Calculated properties

According to HISS, the P-O pair (P_Si–O_i) in alpha-quartz silica (space group P3_221) (net spin 1 μB at charge 0 and 0 μB at charge -1, in a metastable form at charge -1) has a mass-weighted lattice relaxation ΔQ between the 0 and -1 charge states of 2.76 amu^½ Å and a largest atomic displacement between the 0 and -1 charge states of 0.36 angstrom.
At the r2SCAN + T-matrix and Boltzmann transport level, a Ni-for-Ga substitution in beta-gallium(III) oxide (octahedral Ga site, charge +1, no free-carrier scattering, 1e20 defects/cm³) (remark: this method missed its lab check on dopants that give free carriers; the defect's scattering is probably a little low; the change in the bonds probably reaches beyond the atoms calculated; the longest shear waves are probably too slow) shows an average rate of phonon scattering by defects at 1 THz of 0.13 ns⁻¹.
According to HSE, Al on Ge's site next to a vacancy of O in α-quartz GeO2 (space group P3121) (in its lowest form at each charge) (remark: the supercell may bias an open shell's anisotropy; not checked against measurements) has a Fermi level above EV at which the stable charge state changes between +1 and 0, for a hydrostatic volume change of -1.5% of 3.402 eV, a Fermi level above EV at which the stable charge state changes between +1 and 0, for a hydrostatic volume change of +1.5% of 3.292 eV, a (+1/0) charge transition level above the VBM at -2% biaxial strain in the (001) plane of 3.512 eV, a CTL (+1/0) from the valence band edge at -1% strain, [100] uniaxial loading, most favourable orientation of 3.417 eV and a CTL (+1/0) from the valence band edge at +1% strain, [100] uniaxial loading, most favourable orientation of 3.371 eV.
At the r2SCAN (VASP) level, Be_Au at the (111) intrinsic stacking fault in Au (gold) (space group Fm-3m) shows a relaxation volume Ω_rel in the bulk-like region distant from the fault of -3.8 Å^3.